Computed values

* aqueous conversion of [Ti(C2H3O3)(OH)3(H2O)] (distorted octahedral, singlet, ligand bound by 1 alcohol OH and 1 carboxyl O, protonated at coordinated alcohol O) to [Ti(C2H2O3)(OH)2(H2O)2] (octahedral, singlet, ligand bound by 1 alcohol O and 1 carboxyl O), balanced by liquid water; ligand, in any protonation state: glycolate: PBE0-D3(BJ)/SMD//B3LYP-D4 with no outer waters (remark: not checked against measurements) Gibbs energy change under standard-state conditions at 25 °C -7.1 kJ/mol
* aqueous conversion of [Ru(HO2)2(OH)2(H2O)2] (octahedral, triplet, ligand bound by 2 O, protonated at O ×2) to [Ru(HO2)2(OH)2(H2O)2] (octahedral, singlet, ligand bound by 2 O, protonated at O ×2), ligand, in any protonation state: peroxide: ωB97M-V/SMD//B3LYP-D4 with no outer waters (remark: not checked against measurements) Gibbs energy change under standard-state conditions at 25 °C 8.9 kJ/mol
* aqueous conversion of [Ce(OH)(H2O)7]³⁺ (dodecahedral, singlet) to [Ce(OH)(H2O)8]³⁺ (tricapped trigonal prismatic, singlet), balancing H2O in the liquid state: LC-ωPBE-D3(BJ)/SMD//B3LYP-D4 with no outer waters (remark: not checked against measurements) Gibbs energy change under standard-state conditions at 25 °C 21.2 kJ/mol
* aqueous conversion of [Co(C2H3O2)2(H2O)4] (octahedral, quartet, ligand bound by 2 carboxyl O) to [Co(C2H3O2)2(H2O)2] (octahedral, quartet, ligand bound by 4 carboxyl O), balanced by liquid water; ligand, in any protonation state: acetate: ωB97M-V/SMD//B3LYP-D4 with no outer waters (remark: not checked against measurements) Gibbs energy change under standard-state conditions at 25 °C -8.0 kJ/mol
* the aqueous conversion of [Co(C3H4N2)(OH)(H2O)4]⁺ (octahedral, quartet, ligand bound by 1 ring N, protonated at ring N) to [Co(C3H3N2)(H2O)5]⁺ (octahedral, quartet, ligand bound by 1 ring N), balanced by liquid water; ligand, in any protonation state: pyrazole: ωB97M-V/SMD//B3LYP-D4 with 12 explicit outer waters and a learned potential's vibrations (remark: not checked against measurements; unsure by about 10 kJ/mol) Gibbs energy change under standard-state conditions at 25 °C 2.0 kJ/mol
* aqueous conversion of [TiO(C2H5NO2)(H2O)4]²⁺ (distorted octahedral, singlet, ligand bound by 1 carboxyl O, protonated at amine N) to [Ti(C2H5NO2)(OH)2(H2O)3]²⁺ (octahedral, singlet, ligand bound by 1 carboxyl O, protonated at amine N), balanced by liquid water; ligand, in any protonation state: glycinate: r2SCAN-D4/SMD//B3LYP-D4 with no outer waters (remark: not checked against measurements) Gibbs energy change under standard-state conditions at 25 °C -20.1 kJ/mol
* aqueous conversion of [MoOF2(OH)3]²⁻ (octahedral, doublet) to [MoO2F2(OH)]²⁻ (trigonal bipyramidal, doublet), balancing H2O in the liquid state: PBE0-D3(BJ)/SMD//B3LYP-D4 with no outer waters (remark: not checked against measurements) Gibbs energy change under standard-state conditions at 25 °C -3.2 kJ/mol
* the aqueous conversion of [Hf(C4H3O6)(OH)3(H2O)]²⁻ (distorted octahedral, singlet, ligand bound by 1 alcohol O and 1 carboxyl O, protonated at alcohol O) to [Hf(C4H3O6)(OH)3]²⁻ (octahedral, singlet, ligand bound by 1 alcohol O and 2 carboxyl O, protonated at alcohol O), balanced by liquid water; ligand, in any protonation state: L-tartrate: r2SCAN-D4/SMD//B3LYP-D4 with no outer waters (remark: not checked against measurements) Gibbs energy change under standard-state conditions at 25 °C -14.8 kJ/mol